Computed values

## (10-10) FeBC surface [P63mc, hexagonal], d_slab = 7.1 Å
PET-OMat-S (machine-learned potential) results
remark: doubtful: the cells may differ in a second way, such as a distortion that only some of them made, so their differences needn't come from the stated change
surface energy: 1.86 J/m2

## (11-20) HfNbW2C3 surface [R3m, rhombohedral], d_slab = 6.3 Å
GGA-PBE results
surface energy: 2.87 J/m2

## (110) Ti2CN surface [P4/mmm, tetragonal], d_slab = 6.4 Å
GGA-PBE results
surface energy: 1.41 J/m2

## (100) LaNi2Ge2 surface [I4/mmm, tetragonal], d_slab = 6.2 Å
PET-OMat-S (machine-learned potential) results
surface energy: 1.18 J/m2

## (001) CoNiGeSi surface [P21, monoclinic], d_slab = 9.0 Å
GGA-PBE results
remark: doubtful: it includes the strain energy of another functional's geometry
surface energy: 1.30 J/m2

## (001) rock-salt scandium phosphide surface [Fm-3m, cubic], d_slab = 8.0 Å
GGA-PBE results
surface energy: 0.76 J/m2

## (001) B20 cobalt monosilicide surface [P213, cubic], d_slab = 13.2 Å
optB86b-vdW results
remark: doubtful: it includes the strain energy of another functional's geometry
surface energy: 2.26 J/m2

## Ti2Pd3 [Cmcm], (001) surface, 9.3 Å film
rev-vdW-DF2 results
remark: doubtful: it includes the strain energy of another functional's geometry
surface energy: 1.84 J/m2

## strontianite (strontium carbonate), (001) facet, d_slab = 4.3 Å
GGA-PBE results
surface energy: 0.51 J/m2

## (001) HZO surface [P21/c, monoclinic], d_slab = 5.3 Å
GGA-PBE results
remark: doubtful: it includes the strain energy of another functional's geometry
surface energy: 1.33 J/m2

## FePd [R-3m], (11-20) surface, 9.5 Å film
GGA-PBEsol results
remark: doubtful: it includes the strain energy of another functional's geometry
surface energy: 1.97 J/m2

## (110) chalcopyrite copper gallium disulfide surface, d_slab = 9.5 Å
DFT-LDA results
remark: doubtful: it includes the strain energy of another functional's geometry
surface energy: 0.75 J/m2

## (100) HInO2 surface [Pmn21, orthorhombic], d_slab = 8.2 Å
AM05 results
remark: doubtful: it includes the strain energy of another functional's geometry
surface energy: 1.31 J/m2

## (010) C54 titanium digermanide surface [Fddd, orthorhombic], d_slab = 6.5 Å
PET-OMAD-S (machine-learned potential) results
surface energy: 1.52 J/m2

## anti-Ruddlesden–Popper Ca4As2O [I4/mmm], (100) surface, 11.2 Å film
GGA-PBEsol results
surface energy: 0.99 J/m2

## (100) matlockite-type SrFBr surface [P4/nmm, tetragonal], d_slab = 8.3 Å
GGA-PBE results
surface energy: 0.42 J/m2

## (0001) β-tin(IV) nitride surface [P63/m, hexagonal], d_slab = 8.6 Å
PBE+D3 results
surface energy: 1.58 J/m2

## (0001) indium surface [R-3m, rhombohedral], d_slab = 22.7 Å
PET-OMat-S (machine-learned potential) results
surface energy: 0.25 J/m2
measured: In (I4/mmm): mean surface energy 0.63 J/m² (generally measured just below melting point)

## (010) ScInN2 surface [C2/m, monoclinic], d_slab = 8.2 Å
GGA-PBE results
surface energy: 2.01 J/m2

## Pt2GeSi [Pmn21], (100) surface, 7.3 Å film
PET-OMAD-S (machine-learned potential) results
surface energy: 1.52 J/m2

## (110) PtNi3 surface [P4/mmm, tetragonal], d_slab = 7.4 Å
GGA-PBEsol results
surface energy: 2.41 J/m2

## PdNi2 [P-3m1], (11-20) surface, 6.5 Å film
EAM (force field) results
surface energy: 1.78 J/m2

## KTlCl2 [P-3m1], (10-10) surface, 7.5 Å film
PET-OMAD-S (machine-learned potential) results
surface energy: 0.14 J/m2

## (11-20) WSiC2 surface [P3m1, trigonal], d_slab = 9.3 Å
r2SCAN meta-GGA results
remark: doubtful: it includes the strain energy of another functional's geometry
surface energy: 2.15 J/m2